Ti12Al6CN5 in P-31m by r2SCAN+rVV10 (remark: doubtful: it includes the strain energy of another functional's geometry) => energy of mixing from Ti2AlN and Ti2AlC in the P63/mmc structure -5.219 meV/atom
Al$_{3}$Ti$_{6}$C$_{2}$N in P6$_{3}$22 by DFT (LDA) (remark: doubtful: it includes the strain energy of another functional's geometry) => energy of mixing from Ti2AlN and Ti2AlC in the P63/mmc structure -11.48 meV/atom
Ti12Al6C5N in P-31m by vdW-DF-cx (remark: doubtful: it includes the strain energy of another functional's geometry) => energy of mixing from Ti2AlN and Ti2AlC in the P63/mmc structure -6.174 meV/atom